Crystal  Space group  Case  Functional  Remark  Electron affinity [eV]
(010)-oriented Mg2Cd2HgS5 surface  Cm  6.1 Å slab  r2SCAN meta-GGA  -  3.73
(11-20)-oriented CsLaTe2 surface  R3m  9.3 Å slab  DFT (PBEsol)  -  2.56
(100)-oriented BaYb2NiO5 surface  Immm  3.7 Å slab  DFT (PBEsol)  4f levels left out  2.85
(101)-oriented Cs2PoCl2Br4 surface  I4/mmm  6.3 Å slab  SCAN+rVV10  -  3.47
Pb2CdSe2Te  P-3m1  (10-10) surface, 11.1 Å film  DFT (PBEsol)  -  4.29
bismuth tellurochloride  P63mc  two-dimensional structure, layer count 3  DFT-LDA  doubtful  4.24
(001)-oriented GaAlP2 surface  P2/m  6.5 Å slab  HSE06 hybrid DFT  -  2.93
Pt2S3Se  -  S-site Te (site 1 of 3) in a sheet, with 8.33% tellurium  DFT (PBEsol)  doubtful  4.37
SrP2  P21/c  (001) surface, 5.9 Å film  DFT-LDA  -  3.40
platinum disulfide  R-3m  two-dimensional structure, 1L  SCAN  -  4.45
(100)-oriented BeZn4Se3Te2 surface  Imm2  8.1 Å slab  MS-PBEl  -  3.34
Sc2In2GaN5  Immm  (010) surface, 9.1 Å film  HSE06 hybrid DFT  -  2.85
KLiBr2  Cmcm  (010) surface, 21.7 Å film  HSE06 hybrid DFT  -  2.19
(11-20)-oriented SrVZnF6 surface  P312  10.8 Å slab  HSE06 hybrid DFT  -  2.27
(101)-oriented Rb2PdBr4Cl2 surface  I4/mmm  5.9 Å slab  DFT (PBEsol)  -  5.21
(100)-oriented InGa2As2Sb surface  I-4m2  4.2 Å slab  DFT (PBEsol)  -  4.07
calcium iodide  -  two-dimensional structure  TM  -  2.74
(11-20)-oriented Cd2Zn2Se3Te surface  R3m  4.2 Å slab  HSE06 hybrid DFT  -  3.32
(110)-oriented Ca2CdSb2 surface  Pnma  7.7 Å slab  HSE03  -  3.29
Na5GaGe2  P21/m  (001) surface, 8.1 Å film  r²SCAN+SOC  -  2.08
(010)-oriented SnSi6C surface  Cm  3.6 Å slab  TM  -  4.23
(010)-oriented MgY2HfO6 surface  P21/c  11.3 Å slab  HSE06 hybrid DFT  -  2.11
(110)-oriented BaScCuTe3 surface  P21/m  7.6 Å slab  HSE06 hybrid DFT  -  2.79
RhTeBr  P3m1  sheet, 1 layer  HISS  doubtful  3.80